r2SCAN predicts that tetragonal CaIrN in P42/mmc, tetragonal has a formation energy of -0.76 eV/atom. r2SCAN predicts that Th2Zn2In in Cmmm has a formation energy of -0.37 eV/atom. r2SCAN predicts that EuAu2Si2 in I4/mmm has a formation energy of -0.58 eV/atom. r2SCAN predicts that hexagonal MgNb3Se6 in P6322, hexagonal has a formation energy of -1.14 eV/atom. r2SCAN predicts that tetragonal NaAgCuF6 in P42nm, tetragonal has a formation energy of -1.86 eV/atom. r2SCAN gives RbC8 in Fddd a formation energy of -0.06 eV/atom. Experimentally, it has a formation enthalpy of -47.8 kJ/mol. r2SCAN predicts that tetragonal Y5Rh2Ag in I4/mcm, tetragonal has a formation energy of -0.57 eV/atom. r2SCAN+rVV10 gives triclinic C38H22Br2N2O6Zn in P-1, triclinic a formation energy of -0.13 eV/atom. r2SCAN+U+rVV10 predicts that triclinic V6O5F19 in P1, triclinic has a formation energy of -2.73 eV/atom. r2SCAN+rVV10 gives triclinic C19H11NO2RuS in P-1, triclinic a formation energy of -0.07 eV/atom. r2SCAN predicts that orthorhombic MgHfPt in Pnma, orthorhombic has a formation energy of -0.85 eV/atom. r2SCAN gives La2Pd2GeSb in P-6m2 a formation energy of -1.12 eV/atom. r2SCAN+rVV10 gives C13H11N7O3 in P2/c a formation energy of -0.18 eV/atom. r2SCAN predicts that orthorhombic CaIrZnGa in Cmc21, orthorhombic has a formation energy of -0.53 eV/atom. r2SCAN predicts that orthorhombic La4AgGaO in Cmcm, orthorhombic has a formation energy of -1.12 eV/atom. r2SCAN gives tetragonal Sr2ScPd4Sb3 in P-4m2, tetragonal a formation energy of -0.91 eV/atom. r2SCAN predicts that rhombohedral Sr3RhAmO6 in R-3c, rhombohedral has a formation energy of -2.64 eV/atom. r2SCAN predicts that CaNi2Zn10 in Fmmm has a formation energy of -0.21 eV/atom. r2SCAN predicts that Y8RhGa3 in P63mc has a formation energy of -0.57 eV/atom. r2SCAN predicts that monoclinic Hf2ZrPd4P4 in Pm, monoclinic has a formation energy of -1.02 eV/atom. r2SCAN+rVV10 predicts that CsCaErBr6 in P312 has a formation energy of -2.18 eV/atom. r2SCAN gives monoclinic ScRuAl2 in P21/m, monoclinic a formation energy of -0.63 eV/atom. r2SCAN predicts that VFeNi6 in P4/mmm has a formation energy of -0.15 eV/atom. r2SCAN+rVV10 gives trigonal Cs4Au6S5 in P31m, trigonal a formation energy of -0.74 eV/atom.